Calculated properties

crystal & space group & method & formation energy from the elements [eV per atom] \\
\hline
Ca3Ir(CN)3 & P63/m & DFT-r2SCAN & -0.75 \\
KSrVF₆ & P3̄1c, No. 163 & r²SCAN+U & -3.50 \\
CaGa6 & P4/mmm & DFT-r2SCAN & -0.29 \\
Zr₁₃In₃ & Amm2, No. 38 & DFT-r2SCAN & -0.14 \\
Y₅Sn₃Ge & P6₃/mcm, No. 193 & DFT-r2SCAN & -0.91 \\
BaAgInGa2 & Imm2 & DFT-r2SCAN & -0.42 \\
CoSnF₆·6H₂O & P1̄, No. 2 & r²SCAN+U+rVV10 & -1.57 \\
CuZn₅Ga & C2/c, No. 15 & DFT-r2SCAN & 0.03 \\